{"compound": "hydroxylated (101) surface of α-cristobalite SiO₂, 4.9 OH nm⁻², all single silanols", "system": "reaction O-Hf(NEtMe)3* + iPrOH → O-Hf(NEtMe)2(OiPr)* + HNEtMe (co-reactant's ligand exchange; following O-H* + Hf(NEtMe)4 → O-Hf(NEtMe)3* + HNEtMe; the grafted Hf is bonded to one O and one OH of the surface), 1.63 nm² slab cell", "method": "r²SCAN+rVV10", "Hf-O internuclear distance across the new bond in the optimized product structure [Å]": 1.95, "H-O internuclear distance across the new bond in the optimized product structure [Å]": 0.98}
{"compound": "hydroxylated m-HfO₂(-111) with 2.3 terminal and 2.3 bridging OH groups per nm²", "system": "reaction O-H* + HfCp2Cl2 → O-Hf(C5H5)2Cl* + HCl (first ligand exchange), 1.31 nm² slab cell", "method": "r²SCAN+rVV10", "remark": "the reference surface relaxed to a lower form; the surface rearranged as it relaxed", "Hf-O internuclear distance across the new bond in the optimized product structure [Å]": 1.90}
{"compound": "W native oxide, modeled as a-WO₃ with 4.1 OH/nm²", "system": "reaction HfCp2Cl2 → Hf(C5H5)2Cl* + Cl* (HfCp2Cl2 = dichlorobis(cyclopentadienyl)hafnium), lateral cell area: 1.46 nm²", "method": "r²SCAN+rVV10", "remark": "one patch of a glass that a learned potential made", "length of the Hf-O bond created by the reaction, measured in the product [Å]": 2.06, "length of the Cl-W bond created by the reaction, measured in the product [Å]": 2.41}
{"compound": "amorphous TiO₂ with 4.1 OH/nm²", "system": "reaction O-H* + HfCp2Cl2 → O-Hf(C5H5)Cl2* + CpH (with further changes of bonds; HfCp2Cl2 = dichlorobis(cyclopentadienyl)hafnium), lateral cell area: 1.46 nm²", "method": "r²SCAN+rVV10", "remark": "one patch of a glass that a learned potential made; other bonds change too", "length of the Hf-O bond created by the reaction, measured in the product [Å]": 2.13}
{"compound": "hydroxylated m-ZrO₂(-111) with 4.5 bridging OH/nm²", "system": "reaction O-H* + HfCl4 → O-HfCl3* + HCl, lateral cell area: 1.33 nm²", "method": "r²SCAN+rVV10", "length of the Hf-O bond created by the reaction, measured in the product [Å]": 1.86}
{"compound": "OH/NH-covered β-Si₃N₄(0001), with 6.0 OH nm⁻² and 6.0 NH nm⁻²", "system": "reaction O-H* + Hf(MeCp)2Me2 → O-Hf(MeCp)Me2* + MeCpH (Hf(MeCp)2Me2 = dimethylbis(methylcyclopentadienyl)hafnium), lateral cell area: 1.50 nm²", "method": "r²SCAN+rVV10", "remark": "the slab has a lower form", "length of the Hf-O bond created by the reaction, measured in the product [Å]": 1.97}
{"compound": "hydroxylated α-Al2O3(0001), with 15.3 bridging OH per nm²", "system": "reaction O-H* + O-HfCl3* → (O)2HfCl2* + HCl (later ligand exchange; following O-H* + HfCl4 → O-HfCl3* + HCl; the grafted Hf is bonded to one O and two OH of the surface), 1.37 nm² cell", "method": "r²SCAN+rVV10", "Hf-O internuclear distance across the new bond in the optimized product structure [Å]": 1.95}
{"compound": "Cu₂O(100) with a bridging OH density of 5.6 nm⁻², as a model of the native oxide on Cu", "system": "reaction O-H* + HfCp2Cl2 → O-Hf(C5H5)2Cl* + HCl (HfCp2Cl2 = dichlorobis(cyclopentadienyl)hafnium), lateral cell area: 1.43 nm²", "method": "r²SCAN+rVV10", "length of the Hf-O bond created by the reaction, measured in the product [Å]": 1.95}
{"compound": "hydroxylated hexagonal La2O3(0001), with 10.0 OH per nm²", "system": "reaction O-Hf(C5H5)(NMe2)2* + H2O → O-Hf(C5H5)(NMe2)(OH)* + HNMe2 (co-reactant's ligand exchange; following O-H* + HfCp(NMe2)3 → O-Hf(C5H5)(NMe2)2* + HNMe2; the grafted Hf is bonded to one O and one OH of the surface), 1.20 nm² cell", "method": "r²SCAN+rVV10", "remark": "other bonds change too", "Hf-O internuclear distance across the new bond in the optimized product structure [Å]": 2.12}
{"compound": "amorphous MoO₃ with 4.1 OH/nm² (model of the native oxide on Mo)", "system": "reaction O-H* + HfCp(OMe)3 → O-Hf(OMe)3* + CpH (HfCp(OMe)3 = (cyclopentadienyl)trimethoxohafnium), lateral cell area: 1.46 nm²", "method": "r²SCAN+rVV10", "remark": "one patch of a glass that a learned potential made", "length of the Hf-O bond created by the reaction, measured in the product [Å]": 2.06}
{"compound": "amorphous Ta₂O₅ with 4.7 OH/nm²", "system": "reaction O-H* + HfCp(OMe)3 → O-Hf(C5H5)(OMe)2* + MeOH (HfCp(OMe)3 = (cyclopentadienyl)trimethoxohafnium), lateral cell area: 1.27 nm²", "method": "r²SCAN+rVV10", "remark": "one patch of a glass that a learned potential made; the slab has a lower form", "length of the Hf-O bond created by the reaction, measured in the product [Å]": 1.95}